First-principles data

Task: estimate the r2SCAN meta-GGA result for a rhombohedral elemental antimony(01$\bar{1}$5) slab.
Answer: surface energy 0.27 J/m²

Task: estimate the r2SCAN meta-GGA result for the (001) surface of NaDyO2 (C2/c).
Answer: surface energy 0.85 J/m²